DFT results

1. AlSbO$_4$ (P3$_1$21, no. 152), under biaxial strain of -1.5% in the (0001) plane: DFT-PBE energy relative to the unstrained cell 1.168 meV/atom, mean in-plane stress, positive in tension -0.671 GPa
2. AuInO$_2$ (R$\bar{3}$m, no. 166): DFT-PBEsol lowest optical phonon at the zone centre (negative if imaginary) 96.02 cm⁻¹
3. GeSi$_2$N$_4$ (R3m, no. 160): SevenNet-0 (machine-learned potential) formation energy -0.63 eV per atom
4. SrCo$_2$P$_2$ (I4/mmm, no. 139), uniaxial [001] strain of +1.6%, laterally clamped: DFT-PBEsol (remark: doubtful) uniaxial stress, positive in tension 1.478 GPa
5. TiSiO$_4$ (P2$_1$, no. 4): DFT-PBEsol (remark: doubtful) electron effective mass 2.73 electron masses
6. LiAg7O4 (R-3m): DFT-PBEsol volume 16.6 Å³ per atom
7. W$_2$MoGeSi$_5$ (Cm, no. 8), uniaxially strained by -2% along [010]: DFT-PBE (remark: doubtful) density of states within about 0.2 eV of the Fermi level 0.108 states/eV per atom
8. SrPbTi$_2$O$_6$ (P4/mmm, no. 123): DFT-PBEsol volume 11.9 Å³ per atom